Calculated properties

a-InGaO (In:Ga = 1:2), O atom (bonded to 1 In and 2 Ga; 2.98 Å from the defect) at interstitial H (charge -1; as H on metal; nearest metals Ga at 1.6 Å, In at 2.1 Å, Ga at 2.8 Å, Ga at 2.8 Å and Ga at 2.8 Å) by LAK on r²SCAN geometries (remark: such values missed their lab check; a learned potential made the glass; usually not the lowest form at this charge) -> C_Q(¹⁷O) 5.22 MHz
amorphous In-Ga-Zn oxide (In:Ga:Zn = 4:1:1), Ga atom (bonded to 4 O; to 5 O without the defect; 2.17 Å from the defect) at an O vacancy (charge +2; the missing O was bonded to 2 In and 1 Ga; nearest metals Ga at 2.2 Å, In at 2.3 Å, In at 2.4 Å, Zn at 3.0 Å and In at 3.0 Å) by HSE06 on r²SCAN geometries (remark: such values missed their lab check; a learned potential made the glass; includes a lasting rearrangement of the glass) -> C_Q (e²qQ/h) of ⁷¹Ga -12.5 MHz
4-atom tantalum cluster supported on β-Si$_{3}$N$_{4}$(10$\bar{1}$0) bearing 4.5 NH$_{2}$ and 4.5 NH per square nanometre, minimum-energy configuration found, non-reacted with the surface by rev-vdW-DF2 (remark: the same calculation in r2SCAN+rVV10 missed its lab check; may include a change of the surface itself; rests on an intact structure that is metastable against reacting with the surface) -> binding energy per atom relative to isolated adatoms (positive = bound) 3.26 eV, dissociation energy for loss of one atom as an isolated adatom 4.52 eV, formation energy per atom with respect to bulk metal 3.17 eV, average binding energy per atom of the supported cluster, free-atom reference (positive = bound) 5.08 eV, energy required to break up into separate 2- and 2-atom clusters on the surface 5.73 eV
polar orthorhombic (Pca21) HfO2 with Be on 3.12% of the cation sites and compensating vacancies on 1.56% of the O sites, (001) film at -2% biaxial strain, one quasi-random Hf31BeO63 cell, uniform polarization reversal with the polar and spacer layers swapping roles by DFT-LDA (remark: the same calculation in r2SCAN+rVV10 missed its lab check; real films switch at far lower fields) -> intrinsic E$_{c}$ from the steepest slope of the path (forward) 13.5 MV/cm, E$_{c}$,int from the path's maximum slope, backward direction 14.8 MV/cm
ScAl (space group Pm$\bar{3}$m, cubic), unsupported 1.85-nm-thick nanosheet with (111) faces, made, thickness 19 atomic layers, two Al-terminated surfaces, T = 300 K, I ∥ [10$\bar{1}$], resolved by atomic-sphere weights by r²SCAN -> proportion of the total ballistic conductance G$_{bal}$ in atomic plane 7 from the top (a plane of aluminum) 0.6 %, proportion of the total ballistic conductance G$_{bal}$ in atomic plane 8 from the top (a plane of scandium) 10.9 %, proportion of the total ballistic conductance G$_{bal}$ in atomic plane 9 from the top (a plane of aluminum) 0.6 %, proportion of the total ballistic conductance G$_{bal}$ in atomic plane 10 from the top (a plane of scandium) 12.2 %
a-GaZnO (Ga:Zn = 2:1), 12 O atoms (those within 4 Å of the defect) at an O vacancy holding one H (charge +1; as H on metal; the missing O was bonded to 2 Ga and 1 Zn; nearest metals Ga at 1.6 Å, Zn at 2.4 Å, Ga at 2.4 Å, Ga at 3.1 Å and Ga at 3.1 Å) by r²SCAN (remark: not checked against measurements; a learned potential made the glass; without the cell's charged background, about 0.2 eV higher per unit of positive charge) -> mean O 1s binding energy shift in the initial-state approximation, relative to the same atoms without the defect 0.13 eV
clean buckled-dimer Ge(100)-p(2×2), reaction Zr(NMe2)4 → Zr(NMe2)3* + NMe2* (dissociative adsorption), 1.28 nm² supercell by HSE06-D3(BJ)//r²SCAN+rVV10 (remark: r2SCAN+rVV10 missed its lab check on barriers; crowded by its periodic images; the saddle may be that of another motion) -> transition-state energy relative to the adsorbed state 0.31 eV, saddle-point energy relative to the separated reactants -2.79 eV, reverse activation barrier E$_{a}$(rev) 0.09 eV
one Cl atom replacing one O atom in amorphous Ga-Zn oxide (Ga:Zn atomic ratio 1:1), E$_{F}$ = E$_{CBM}$, μ referenced to ½Cl$_{2}$ and ½O$_{2}$ by HSE06 (relaxed in HSE06) (remark: a learned potential made the glass; not checked against measurements) -> std. dev. of formation energy over sites, q = +1 0.33 eV
substitutionally In-doped MgZnO$_{2}$ (Pmc21, 6.25% of Mg sites, 1.3×10²¹ cm⁻³), chemically ordered alloy, periodic neutral impurities, r2SCAN lattice of the undoped host, spin-orbit coupling neglected by LAK on r²SCAN geometries (remark: the same calculation in HSE06 missed its lab check) -> BM shift (undoped host, RBA, same electron density n) 1.094 eV, optical effective mass of the undoped host in the rigid-band approximation at the same electron concentration 0.505 m_e, unscreened plasma frequency ħω_p (rigid-band model of the undoped host, same electron density) 1.90 eV
planar-constrained hexagonal h-AlN with 16.7% of the cations replaced by Ga and 16.7% by Gd, stress-free, Al$_{32}$Ga$_{8}$Gd$_{8}$N$_{48}$ SQS supercell, one configuration by DFT-LDA (remark: not checked against measurements) -> cell length a 3.413 Å, cell length c 4.366 Å
Ir(111)-(2×2) with 0.25 ML of O in fcc sites, Cl atom (bonded to Al, and to Ir of the surface) of intact adsorbed AlMeCl2, surface coverage 0.98 nm⁻² by RPBE ΔSCF on r²SCAN+rVV10 geometries (remark: its lab check passed, but had no case like this; at best metastable, as a reacted form is lower) -> Cl 2p3/2 BE (vs. E$_{F}$, one-point calibration to experiment) 198.46 eV
Pd-for-Ti substitution in amorphous Ti$_{35}$Al$_{15}$N$_{50}$, averaged over sites by RPBE on r²SCAN geometries (remark: not checked against measurements; a learned potential made the glass; some hops end in hardly any well; sites were chosen for an easy hop of the host's atom) -> vacancy exchange barrier with a neighboring Ti vacancy 0.57 eV
α-Al2O3 (space group R-3c), Pt on Al's site, in its lowest form at each charge by r²SCAN (remark: not checked against measurements) -> V$_{rel}$ (q = +1, E$_{F}$ = VBM) 7.0 Å3, ΔV$_{rel}$ (q = +1, E$_{F}$ = E$_{C}$) 15.0 Å3, linear strain dependence of the formation energy under in-plane biaxial tension on (001), defect charge +1, Fermi level pinned at the valence band edge -101 meV/%, slope of defect formation energy vs. tensile strain, uniaxial stress along [100], charge +1, Fermi level at the valence band edge -36 meV/%
Si–N bond-breaking reaction between OH⁻ and a cluster mimicking silicon nitride (Si(OH)$_{3}$-NHSiH$_{3}$) under aqueous conditions, 1 M etchant, 2 more waters treated explicitly, associative channel by PBE0-D3(BJ)/SMD//B3LYP-D4 (remark: this method missed its lab check) -> complexation free energy at 25 °C (reactant complex minus separated reactants) -21.7 kJ mol⁻¹, free energy of the Si–O bond-forming transition state TS1 relative to the isolated reactants at 25 °C 34.6 kJ mol⁻¹, relative Gibbs energy of intermediate 1 (adduct, 25 °C, separated reactants = 0) 7.7 kJ mol⁻¹, free energy of the hydrogen-transfer transition state TS2 with respect to the isolated reactants at 25 °C 32.5 kJ mol⁻¹, relative Gibbs energy of the adduct INT2 (25 °C, separated reactants as zero) 33.9 kJ mol⁻¹, Gibbs energy ΔG of the post-reactive complex relative to the reactants at infinite separation (25 °C) -45.5 kJ mol⁻¹
SiH$_{3}$SiH$_{2}$* → SiH$_{3}$* + SiH$_{2}$* on the Si-terminated HfSi(210) surface (b < c < a) by harmonic transition-state theory on rev-vdW-DF2 (remark: this method missed its lab check on barriers) -> base-10 logarithm of the per-site reverse rate constant in s⁻¹ at 300 °C and unit coverages 7.5
half-monolayer (2×1) phase of O in triply coordinated sites on Mo(110), C atom (bonded to 3 H and C; one of 2 alike) of intact adsorbed iPrOH, surface coverage 0.89 nm⁻² by r²SCAN ΔSCF on r²SCAN+rVV10 geometries (remark: not checked against measurements; the hole is probably overscreened in this small cell) -> core-level C 1s binding-energy shift (relative to C bonded to 3 H and C in gaseous iPrOH, a mean over 2 such atoms, after adding the adsorbate-free surface's work function) -0.17 eV, final-state (screening) part of the C 1s shift (relative to C bonded to 3 H and C in gaseous iPrOH, a mean over 2 such atoms, after adding the adsorbate-free surface's work function) -1.59 eV
zinc-blende ZnS, $\mathrm{Cr_{Zn}}$ defect by r²SCAN with HSE06 band edges (remark: less sure for a partly filled d or f shell; the host's gap may be too narrow; this method missed its lab check) -> ε(+/0) − E$_{v}$ 1.21 eV, E$_{c}$ − ε(+/0) 2.17 eV, ε(0/−) − E$_{v}$ 2.55 eV, E$_{c}$ − ε(0/−) 0.83 eV; vs measured: ZnS (phase not stated): defect level above the valence band 1.74 eV (for Cr, donor (0/+), substitutional on cation site), defect level above the valence band 2.78 eV (for Cr, single acceptor (0/-), optical value)
bare Si(111)-2×2 with adatoms, band of the Si-Si stretch of SiH bonded to two Cl and Si (mixed with the symmetric Si-Cl stretch of Cl bonded to Si; motion of the slab's own bonds; one mode per cell) at the reacting site after the step SiH2Cl2(g) → SiHCl2* + H* (at an adatom and the nearest rest atom (bare Si and bare Si)), 1.5 nm² surface cell by GGA-PBEsol (remark: the product may have lower forms) -> average length of the stretching bonds 2.350 Å
BN (space group F-43m), C on B's site next to interstitial H, charge +1, spin 1/2, about C3v symmetry, nucleus: B with 4 N at 1.54 to 1.62 Å, 2.58 Å from the atom with the most spin, mean of 6 alike by HSE (remark: in a test radical the isotropic part was over 25% off the all-electron value) -> smallest-magnitude ¹¹B A-tensor principal component 2.19 MHz, middle ¹¹B hyperfine tensor eigenvalue (ordered by magnitude) 2.48 MHz, ¹¹B principal hyperfine component A$_{zz}$ (largest in magnitude) 5.83 MHz, core polarisation term of the ¹¹B isotropic HFCC -0.47 MHz
rock-salt MgO, $\mathrm{Na_{Mg}}$–$\mathrm{H_{i}}$ complex, charge -1, spin 1/2, about C3v symmetry, nucleus: Na with 1 H at 1.84 Å and 6 O at 2.18 to 2.30 Å, part of the defect, 1.84 Å from the atom with the most spin by r²SCAN on HSE06 geometries (remark: this charge is never the stable one) -> sodium-23 electric quadrupole coupling constant eQV_zz/h -0.96 MHz, atomic spin population (Voronoi partitioning) 0.002 electrons
InGaZnO4 (R3m) with Br on 2.78% of the O sites (1.4×10²¹ cm⁻³), crystal with Ga and Zn in separate layers, periodic array of neutral dopants, site beside 1 Ga and 3 Zn, at the undoped r2SCAN lattice, site symmetry m, no spin-orbit coupling by HSE06 on r²SCAN geometries (remark: this method missed its lab check) -> theoretical doping-induced band gap change between the host-like band edges -0.020 eV
zinc-blende ZnSe (space group F$\bar{4}$3m, cubic), $\mathrm{Ti_{Zn}}$ defect, overall spin moment 0 μB when the defect charge is +2, 1 μB when it is +1 by HISS (remark: such values missed their lab check) -> relaxation energy in charge state +2, from the equilibrium geometry of charge state +1 0.46 eV, S$_{HR}$ in charge state +2, from the geometry of charge state +1 19, effective vibrational quantum ħΩ at charge +2 along the generalized coordinate Q between charge states +2 and +1 23 meV, relaxation energy in charge state +1, from the equilibrium geometry of charge state +2 0.49 eV, S$_{HR}$ in charge state +1, from the geometry of charge state +2 20, effective vibrational quantum ħΩ at charge +1 along the generalized coordinate Q between charge states +2 and +1 23 meV
reaction Ru(Me-amd)2(CO)2* → Ru(Me-amd)(CO)2* + Me-amd* on Ru(0001) precovered with 15.7 Zn per nm², 1.59 nm² cell, Me-amd: N,N'-dimethylacetamidinate by harmonic transition-state theory on RPBE//rev-vdW-DF2 (remark: DFT didn't follow the whole path; may be too fast, as any rise to the separated fragments isn't counted; the reactant is unbound in this method, so this means little) -> log10 k$_{fwd}$ (s⁻¹) at 200 °C -5.4, log10 k$_{fwd}$ (s⁻¹) at 300 °C -2.7, log10 k$_{fwd}$ (s⁻¹) at 400 °C -0.8
Ti$_{5}$Si$_{3}$ (space group P6$_{3}$/mcm, hexagonal), vacancy-mediated Si self-diffusion jump, hop length 3.97 Å, hop vector (0.39, 0.61, 0) in units of the lattice vectors a, b, c by RPBE (remark: not checked against measurements; not relaxed in its magnetic state; another atom leaves its site on the way) -> energy barrier E$_{b}$ 5.01 eV